{"formula": "BaSiF6", "sg": "F-43m", "xc": "PBE", "heat of formation [eV/atom]": -3.5, "measured": "BaSiF6 (R-3m): formation enthalpy = -2894 kJ/mol (298 K)"}
{"formula": "ZnCdBa", "sg": "Pnma", "xc": "r2SCAN", "heat of formation [eV/atom]": -0.3}